Simulation summary

Compound, Symmetry, System, Theory, Remark, Result
amorphous 4:1:1 indium-gallium-zinc oxide, -, "O atom (bonded to 2 In, 1 Ga and 1 Zn; 2.48 Å from the defect) at interstitial H (charge -1; as H on metal; nearest metals In at 1.8 Å, Zn at 2.0 Å, In at 2.6 Å, Ga at 3.0 Å and Ga at 3.2 Å)", LAK on r2SCAN geometries, such values missed their lab check; a learned potential made the glass; usually not the lowest form at this charge, quadrupole coupling C_Q of ¹⁷O -3.07 MHz
Al(acac)(CH3)2* → Al(CH3)2* + acac* on the Al/Ru-terminated RuAl(110) surface, -, acac: acetylacetonate, r2SCAN+rVV10//rev-vdW-DF2, the same calculation in rev-vdW-DF2 missed its lab check; the slab's lower magnetic state isn't used, activation barrier from the adsorbed reactant 1.31 eV; energy of the transition state relative to the gas-phase reactant -1.37 eV
bare β-Si3N4(0001), -, "F atom (in C2F3; bonded to C; F-C 1.37 Å; one of 2 alike) of reacted hexafluorobutadiene (split into C2F3 (on N and Si), C2F2 (on N and Si) and F (on Si)), coverage 0.67 per nm²", PBEsol ΔSCF on r2SCAN+rVV10 geometries, "not checked against measurements; the surface is metastable, as it has a lower form; other products may be lower; less sure, as electrons probably drifted into a level that the hole pulls down", "core-level F 1s binding-energy shift (relative to F bonded to C in gaseous C4F6, F-C 1.31 Å) -2.64 eV"
O-site vacancy in 1:1 Sn:Zn amorphous oxide (cation atomic ratio), -, site-averaged, HSE06 (relaxed in HSE06), a learned potential made the glass; not checked against measurements, "lowest single-hop barrier (charge +2, the vacancy moves) 0.54 eV"
"diamond(111), with one H on each top C atom, after adsorbing 2.3 H per nm²", -, "reaction 1/2 H2(g) → H(surface), lateral cell area of 0.88 nm²", RPBE//r2SCAN+rVV10, "r2SCAN+rVV10 missed its lab check on metals; a rebuilt layer, which a real surface needn't reach", mean reaction energy (from zero up to this coverage) 1.16 eV
In-Ga-O in the amorphous phase (In:Ga at. ratio 1:1), -, "Ga atom (bonded to 4 O; 3.61 Å from the defect) at an O vacancy (charge 0; the missing O was bonded to 3 In and 1 Ga; nearest metals Ga at 1.6 Å, In at 2.1 Å, In at 2.6 Å, In at 2.6 Å and Ga at 3.6 Å)", LAK on r2SCAN geometries, such values missed their lab check; a learned potential made the glass, quadrupole coupling C_Q of ⁷¹Ga 15.6 MHz
MgZn7Se8, F-43m, "As on Zn's site, an ordered alloy, on the 4b site with 4 Se neighbours at a mean 2.47 Å", hybrid DFT (HSE06), -, emission width at 300 K (hole capture at charge 0) 0.50 eV
N on Si's site near the interface of SiO2 on Si0.75Ge0.25(001) strained to Si, -, "within Si0.75Ge0.25, 8.1 Å from interface no. 1", HISS, one site in one model; the same calculation in HSE06 missed its lab check, transition level above valence band of Si0.75Ge0.25 (+1/0) 0.21 eV; transition level above valence band of Si0.75Ge0.25 (0/-1) 0.89 eV
reactant complex of the gas-phase reaction MoO2(acac)2 + SiH3NHSiH3 → MoO(N(SiH3)2)(acac)2(OH), -, singlet; second reactant: a molecular model of an imide bridge; surface modeled: silicon nitride; acac: acetylacetonate, PBE0-D3(BJ)//ωB97X-D3(BJ), not checked against measurements, enthalpy at 298 K relative to the separated reactants -38.4 kJ/mol
the transition state of the gas-phase ligand exchange Rh(CH2CHCH2)3 + Zn(C2H5)2 → Rh(CH2CHCH2)2(C2H5) + Zn(CH2CHCH2)(C2H5), -, singlet path, ωB97X-D3(BJ), -, Zn-C distance (forming bond) 2.44 Å; Zn-C Mayer bond order (forming bond) 0.24
gaseous TeMe(SMe), -, name: (methanethiolato)(methyl)tellurium, binary-encounter-Bethe (BEB) theory on G0W0 levels//ωB97X-D3(BJ), not checked against measurements, "electron-impact ionization rate coefficient (Maxwellian electrons, kT = 2 eV) 1.1e-15 m³/s; electron-impact ionization rate coefficient (Maxwellian electrons, kT = 3 eV) 6.7e-15 m³/s; electron-impact ionization rate coefficient (Maxwellian electrons, kT = 5 eV) 3.4e-14 m³/s; electron-impact ionization rate coefficient (Maxwellian electrons, kT = 10 eV) 1.4e-13 m³/s"
In-Ga-O in the amorphous phase (In:Ga at. ratio 2:1), -, "Ga atom (neighbours O at 1.80, 1.80, 1.86 and 1.88 Å; nearest metal In at 2.91 Å; 2.94 Å from the defect) at an O vacancy (charge +2; the missing O was bonded to 1 In and 2 Ga; nearest metals Ga at 2.6 Å, In at 2.7 Å, In at 2.9 Å, Ga at 2.9 Å and Ga at 3.5 Å)", HSE06 on r2SCAN geometries, such values missed their lab check; a learned potential made the glass; includes a lasting rearrangement of the glass, quadrupole coupling C_Q of ⁷¹Ga 17.0 MHz; field-gradient asymmetry η 0.42
gaseous TeMe(NHtBu), -, name: (tert-butylamido)(methyl)tellurium, ωB97M-V//ωB97X-D3(BJ), not checked against measurements; spin-contaminated, anion vertical detachment energy 1.37 eV
gaseous CoCp(CO)(NMe3), -, name: carbonyl(cyclopentadienyl)(trimethylamine)cobalt, G0W0@ωB97X-D3(BJ)//ωB97X-D3(BJ), not checked against measurements; a ground state's spin is unsure, "binding energy of occupied level 7 (counted from the highest, with levels of like energy grouped) 8.1 eV; binding energy of occupied level 8 (counted from the highest, with levels of like energy grouped) 8.2 eV; binding energy of occupied level 9 (counted from the highest, with levels of like energy grouped) 8.6 eV; binding energy of occupied level 10 (counted from the highest, with levels of like energy grouped) 8.8 eV; binding energy of occupied level 11 (counted from the highest, with levels of like energy grouped) 9.1 eV; binding energy of occupied level 12 (counted from the highest, with levels of like energy grouped) 9.8 eV"
SiH4(ad) → SiH3(ad) + H(ad) on Ni/Si-terminated NiSi(111) precovered with PF3 at 2.6 × 10¹⁴ cm⁻², -, simulation cell of 1.16 nm² in the surface plane, optB88-vdW//rev-vdW-DF2, not checked against measurements, reaction energy (each species adsorbed separately) -1.31 eV
cubic scandia, -, "N–H complex (N_{O}–H_{i}), lowest-energy configuration for each charge state", DD-r2SCAN, the pair may not be bound; the supercell may bias an open shell's anisotropy; not checked against measurements, "lowest principal value of the elastic dipole (positive if it expands the crystal) (charge +3, Fermi level at the valence band top) 5.5 eV; middle principal value of the elastic dipole (positive if it expands the crystal) (charge +3, Fermi level at the valence band top) 10.9 eV; highest principal value of the elastic dipole (positive if it expands the crystal) (charge +3, Fermi level at the valence band top) 17.5 eV"
Aurivillius-phase SBT, #36, "Ag-on-Bi substitution (AgBi), Δμi = 0 for all elements, relative to the elemental phases", hybrid DFT (HSE06), not checked against measurements, formation energy with Fermi level in mid gap 3.32 eV; most stable charge with Fermi level in mid gap -2 e; formation energy with Fermi level at valence band top (charge +3) 1.35 eV; formation energy with Fermi level at valence band top (charge +2) 2.28 eV; formation energy with Fermi level at valence band top (charge 0) 4.25 eV; formation energy with Fermi level at valence band top (charge -2) 7.08 eV
Bi_6 on unpassivated Si(100) p(2×2) (buckled-dimer reconstruction), -, most stable flat-lying geometry, r2SCAN+rVV10, -, shortest Bi-Bi distance within the cluster 3.04 Å; shortest distance to a surface Si atom 2.69 Å; net Bader charge on the cluster 0.17 e; net Hirshfeld spin moment on the cluster 0.0 μB; adhesion energy against the free cluster frozen in this shape (positive if bound) 11.64 eV
the reaction HI* → H* + I* on Ru(0001) precovered with 9.8 CO per nm², -, 1.02 nm² cell, harmonic transition-state theory on optB88-vdW//rev-vdW-DF2, the same calculation in rev-vdW-DF2 missed its lab check on clean surfaces' barriers; the saddle is mainly another motion than the bond's breaking, "log10 of the forward rate constant in s⁻¹ (200 °C) 12.5; log10 of the forward rate constant in s⁻¹ (300 °C) 12.6; log10 of the forward rate constant in s⁻¹ (400 °C) 12.6; log10 of the backward rate constant in s⁻¹ (300 °C, per site at unit coverages) -1.3"
gas-phase protolysis Cu(P(CH3)3)(acac) + N2H4 → Cu(P(CH3)3)(NH2NH) + Hacac, -, "Hacac: acetylacetone (enol), acac: acetylacetonate", collision-limit rate theory on ωB97M-V//ωB97X-D3(BJ), "this method missed its lab check on rates; no saddle was found, and the real rate may be far lower", "log10 of an upper bound on the reaction probability per collision (100 °C, high-pressure limit) -15.1; log10 of an upper bound on the reaction probability per collision (200 °C, high-pressure limit) -11.6; log10 of an upper bound on the reaction probability per collision (300 °C, high-pressure limit) -9.4; log10 of an upper bound on the reaction probability per collision (400 °C, high-pressure limit) -7.8"
the aqueous cleavage of the Si-H bond of SiF3-H by F⁻ with NH4⁺, -, "3 further explicit waters, etchant at 1 mol/L, its parts already together, associative path", PBE0-D3(BJ)/SMD//B3LYP-D4, "this method missed its lab check; no saddle was found, so a constrained structure stands in for it; in ωB97M-V/SMD it lies below a neighboring minimum, so is no barrier from that side", "Gibbs energy of the first transition state relative to the separated reactants (Si-F forms, 25 °C) 28.6 kJ/mol"
magnesia, -, "Ga–vacancy complex (GaMg–VMg), charge -1, atom: O with 1 Ga at 1.96 Å and 4 Mg at 2.00 to 2.15 Å, 2.0 Å from the defect", PBEsol ΔSCF on r2SCAN geometries, such values missed their lab check, core-level O 1s binding-energy shift (relative to the perfect crystal) -0.50 eV
"hydroxylated β-Ga2O3(010) surface (5.8 terminal OH nm⁻², 5.8 bridging OH nm⁻²)", -, "reaction O-H* + Ga(iPr)3 → O-Ga(iPr)2* + C3H8 (first ligand exchange), 1.37 nm² slab cell", transition-state theory on HSE06-D3(BJ)//r2SCAN+rVV10, r2SCAN+rVV10 missed its lab check on barriers, "log10 of the rate constant of crossing the barrier in s⁻¹ (from the adsorbed state, 100 °C) 1.7; log10 of the rate constant of crossing the barrier in s⁻¹ (from the adsorbed state, 200 °C) 4.1; log10 of the rate constant of crossing the barrier in s⁻¹ (from the adsorbed state, 300 °C) 5.7; log10 of the rate constant of crossing the barrier in s⁻¹ (from the adsorbed state, 400 °C) 6.8"
clean Ir(111), -, "C atom (bonded to H and 2 C) of intact adsorbed HfCp(NMe2)3, adsorbate coverage of 0.98 per nm²", r2SCAN ΔSCF on r2SCAN+rVV10 geometries, "not checked against measurements; partly dissociated, with a bond stretched by over 18%", "core-level C 1s binding-energy shift (relative to C bonded to H, 2 C and Hf in gaseous HfCp(NMe2)3, after adding the adsorbate-free surface's work function) -0.57 eV; initial-state part of the C 1s shift (relative to C bonded to H, 2 C and Hf in gaseous HfCp(NMe2)3, after adding the adsorbate-free surface's work function) 2.01 eV; final-state (screening) part of the C 1s shift (relative to C bonded to H, 2 C and Hf in gaseous HfCp(NMe2)3, after adding the adsorbate-free surface's work function) -2.58 eV"
monoclinic HfO2(-111) hydroxylated to 2.3 bridged and 2.3 terminal OH groups/nm², -, "Br atom (bonded to Si, and to 2 Hf of the surface) of intact adsorbed SiBr4, adsorbate coverage of 0.76 per nm²", HSE06 ΔSCF on r2SCAN+rVV10 geometries, "not checked against measurements; partly dissociated, with a bond stretched by over 18%; at best metastable, as a reacted form is lower", core-level Br 3d5/2 binding-energy shift (relative to Br bonded to Si in gaseous SiBr4) -2.81 eV
4H-silicon carbide, -, "Ga–vacancy complex (GaSi–VC), lowest-energy configuration for each charge state", hybrid DFT (HSE06), not checked against measurements, "change in formation energy at a hydrostatic volume change of -1.5% (charge +1, Fermi level at the valence band top) 40 meV; change in formation energy at a hydrostatic volume change of +1.5% (charge +1, Fermi level at the valence band top) -50 meV; change in formation energy at -2% biaxial strain in the (001) plane (charge +1, Fermi level at the valence band top) 76 meV; change in formation energy at +2% biaxial strain in the (001) plane (charge +1, Fermi level at the valence band top) -33 meV; change in formation energy at -1% strain under uniaxial stress along [100] in the most favourable orientation (charge +1, Fermi level at the valence band top) 66 meV; change in formation energy at +1% strain under uniaxial stress along [100] in the most favourable orientation (charge +1, Fermi level at the valence band top) 1 meV"
V_O near the a-SiO2/1L-MoS2 interface, -, "4.5 Å into the amorphous SiO2 from interface 1, total charge 0, reaction: Si-Si + H2O → Si-OH + H-Si", HSE06+D3(BJ), one path at one site in one model; may include a change elsewhere in the stack; the products have a lower arrangement; not checked against measurements, reverse barrier 2.76 eV
bcc tantalum metal, -, "Ti-vacancy complex (TiTa–VTa), in the lowest-energy configuration along its migration path", DFT (r2SCAN), a rival form or path lies close; the same calculation in PBEsol missed its lab check, relaxation volume -8.9 Å³
Ge vacancy near the interface of pseudomorphic Si on Si0.75Ge0.25(001), -, "depth 2.1 Å in Si0.75Ge0.25 from interface 1, 4 Si nearest neighbours", HISS, one site in one model; a nearby site is lower; a lower state of another sort isn't counted; the same calculation in HSE06 missed its lab check, effective correlation energy U (charge +1) 0.39 eV; effective correlation energy U (charge 0) 0.29 eV; effective correlation energy U (charge -1) 0.37 eV
sapphire (aluminum oxide), -, "Ga–Mg complex (GaAl–MgAl), charge +1, spin 1, about C1 symmetry, nucleus: Mg with 6 O at 1.94 to 2.34 Å, part of the defect, 2.34 Å from the atom with the most spin", hybrid DFT (HSE06), -, quadrupole coupling eQVzz/h of ²⁵Mg 11.4 MHz; field-gradient asymmetry η 0.23; net spin on the atom (in its Voronoi cell) 0.004 electrons; net s spin on the atom (in its PAW sphere) -0.001 electrons; net d spin on the atom (in its PAW sphere) 0.001 electrons
cleavage of the Al–As bond by HCl in water for the Al(OH)2(H2O)-AsH2 cluster model of AlAs, -, "with 3 extra waters treated explicitly, 1 mol L⁻¹ preassembled etchant, direct pathway involving no adduct", LC-ωPBE-D3(BJ)/SMD//B3LYP-D4, "this method missed its lab check; the change with temperature is unreliable; the metal has fewer neighbors than in many solids, so may react far more easily than its film; the metal may hold too few waters; ωB97M-V's barriers on metals are below measured ones", "log10 of the Eyring rate per bond in s⁻¹ (80 °C, 1 mol/L of preassociated etchant) 6.0"
"Ge(110), with one F on each top Ge atom", -, "etch step (*Ge)GeF3 + *Ge-F → *Ge + *Ge + GeF4(g) (GeF4 leaving, with a neighbour's F; once the site has reacted with 2 F2), 1.36 nm² cell", HSE06-D3(BJ)//r2SCAN+rVV10, r2SCAN+rVV10 missed its lab check on desorption; may include the relief of strain in an etched pit; other bonds change too, reaction energy (to the separated products) 0.64 eV